Simulation summary

Within Boltzmann equation in r2SCAN+rVV10, lead cadmium selenide (Pb₃CdSe₄) [R3̄m] is found to have a mean relative phonon linewidth at 300 K (BTE, r2SCAN) of 8.75 %. TlBiS2 [R-3m] was studied in Boltzmann equation in r2SCAN, where its mean relative phonon linewidth at 300 K (BTE, r2SCAN) equals 10.17 %. thallium copper tin sulfide (Tl₂Cu₂SnS₄) [Ibam] was studied in Boltzmann equation in r2SCAN, where its mean relative phonon linewidth at 300 K (BTE, r2SCAN) equals 66.10 %. ordered Hg₀.₈Zn₀.₂S [R3m] was studied in Boltzmann equation in r2SCAN, where its mean relative phonon linewidth at 300 K (BTE, r2SCAN) equals 11.14 %. yttrium vanadium oxide (Y₃VO₆) [Cmc2₁] (temperature: 300) was studied in Boltzmann equation in r2SCAN, where its mean relative phonon linewidth at 300 K (BTE, r2SCAN) equals 2.17 % and its relative coherence contribution to the lattice thermal conductivity at 300 K (BTE, r2SCAN) equals 10.17 %. the Li-Ga compound Li₂Ga₇ [Cm] was studied in Boltzmann equation in r2SCAN, where its mean relative phonon linewidth at 300 K (BTE, r2SCAN) equals 10.21 %. potassium zinc titanium oxide (K₂ZnTiO₄) [Pca2₁] was studied in Boltzmann equation in r2SCAN, where its mean relative phonon linewidth at 300 K (BTE, r2SCAN) equals 12.58 %. Within Boltzmann equation in r2SCAN+rVV10, mercury indium sulfide (Hg₃In₄S) [R3̄m] (temperature: 300, grain: 20) is found to have a mean relative phonon linewidth at 300 K (BTE, r2SCAN) of 13.90 %. barium titanium sulfide (Ba₂TiS₄) [Pnma] was studied in Boltzmann equation in r2SCAN, where its mean relative phonon linewidth at 300 K (BTE, r2SCAN) equals 9.50 %. Within Boltzmann equation in r2SCAN, inverse trirutile Cr₂WO₆ (temperature: 300, grain: 50) is found to have a mean relative phonon linewidth at 300 K (BTE, r2SCAN) of 0.93 % and a relative coherence contribution to the lattice thermal conductivity at 300 K (BTE, r2SCAN) of 1.64 %. Within Boltzmann equation in r2SCAN, Rb3NbO4 [Pnma] is found to have a mean relative phonon linewidth at 300 K (BTE, r2SCAN) of 13.28 %. Tl₃AsSe₄ [Pnma] was studied in Boltzmann equation in r2SCAN, where its mean relative phonon linewidth at 300 K (BTE, r2SCAN) equals 9.00 %.